formula & space group & case & theory & remark & result \\
\hline
LaY4Cd5 & P4/mmm & on the lattice of LaY4In5 & PBEsol & - & DOS within ~0.2 eV of E$_F$ 1.216 states/eV per atom \\
CoNiInSb & Pmma & +1.5% isotropic strain within the (100) plane & LDA & - & DOS within ~0.2 eV of E$_F$ 0.772 states/eV per atom; spin polarization near the Fermi level -38.85 %; max. atomic spin moment m$_s$ 0.599 μB; strain energy 1.396 meV per atom; average in-plane normal stress (+ tensile, − compressive) 1.238 GPa \\
ScNiGa & P-62m & under uniaxial strain of +1.5% in the [1-100] direction & vdW-DF2 & doubtful & DOS within ~0.2 eV of E$_F$ 0.761 states/eV per atom \\
PdPtFeTe6 & P312 & - & PBEsol & - & DOS within ~0.2 eV of E$_F$ 0.616 states/eV per atom; spin polarization near the Fermi level -20.75 %; max. atomic spin moment m$_s$ 0.440 μB \\
trigonal BaSi2 & P-3m1 & +0.8% uniaxial strain along [11-20] & rSCAN & - & DOS within ~0.2 eV of E$_F$ 0.288 states/eV per atom; average v$_F$ 5.811 10⁵ m/s \\
PdPtZnTe$_6$ & P312 & - & HSE06 & - & DOS within ~0.2 eV of E$_F$ 0.379 states/eV per atom \\
ordered Sr$_{0.25}$Ca$_{0.75}$Cu & P3m1 & - & r2SCAN+SOC & - & DOS within ~0.2 eV of E$_F$ 0.519 states/eV per atom \\
Ti$_2$Se$_3$ & P2$_1$/m & - & r2SCAN+rVV10 & doubtful: the average over energy may be far from the value at the Fermi level itself, and can even change the other way & DOS within ~0.2 eV of E$_F$ 0.424 states/eV per atom \\